Within RPBE, a neutral N vacancy (site 3 of 3) in Nb4CN3 [Cm] (24-atom cell) is found to have a D(E) averaged from about 0.4 eV below to about 0.4 eV above EF of 0.350 states/eV per atom.
Within DFT (PBEsol), the Y2PtZn(1 1 0) surface [P4/mmm] (thickness t = 10.1 Å) (remark: doubtful: it includes the strain energy of another functional's geometry) is found to have a γ_surf of 1.2 J/m2.
In experiments on SiO2 (phase not stated), the band gap is 9.0 eV (300 K). silica [Cc] was studied in PBE0@PBE, where its calculated band gap equals 8.1 eV.
Li2TaNbO6 [R-3] was studied in HSE06@PBE, where its calculated minimum direct band gap equals 4.847 eV.
the Cd2Zn2SeTe3(11-20) surface [R3m] (thickness t = 11.1 Å) was studied in SevenNet-l3i5 (machine-learned potential), where its γ_surf equals 0.2 J/m2.
Mg2SnSiN4 [Pm] was studied in r2SCAN meta-GGA, where its atomic volume equals 12 Å³ per atom.
Within DFT (PBE), Ir2Al9 [P2_1/c] is found to have a minimum distance between any two atoms of 2.470 Å.
the CsVBr3(11-20) surface [P6_3/mmc] (thickness t = 7.5 Å) was studied in SCAN (remark: not the ground state), where its ionisation energy equals 3.9 eV.